Calculated properties

With r2SCAN, we obtain for TiNb2Mn in I4/mmm (remark: metallic, and in good metals electrons carry most of the heat) a bulk-to-shear modulus ratio of 3.45, a longitudinal wave velocity of 5.67 km s⁻¹, a shear wave velocity of 2.59 km s⁻¹, an average sound speed v_avg of 2.92 km s⁻¹, a θD of 347 K and a minimum lattice thermal conductivity κ_min of 0.96 W/mK. Calculations on BiCO3 in R-3m with r2SCAN+rVV10 yield a hole eff. mass (ab plane) of 1.4 m_e and an effective mass of holes in the c direction of 0.31 m_e. With r2SCAN, we obtain for FrCuGaF6 in Imma a V/N of 15.3 A^3/atom. Calculations on SrCaIr2 in Amm2 with r2SCAN yield a CIELAB lightness L* of 68, a CIELAB red-green coordinate a* of -5, a colour coordinate b* of -1 and a CIELAB chroma of 5. With r2SCAN, we obtain for silicon dioxide (SiO2) in C2/c a hole effective mass along the a axis of 1.7 m_e, a mh* along b of 2.6 m_e and a hole effective mass perpendicular to the ab plane of 44 m_e. Calculations on Er3Os in Pnma with r2SCAN yield an E_f of -0.34 eV atom⁻¹. Calculations on Rb4BiF in Cmcm with r2SCAN+rVV10 yield an E_f of -1.28 eV atom⁻¹. Calculations on CrFe2Pt9 in P4/mmm with r2SCAN yield a V/N of 14.7 A^3/atom.